Simulation summary

crystal; space group; method; calculated band gap [eV]
SrGaScS4; P4/nbm, tetragonal; r²SCAN0; 4.8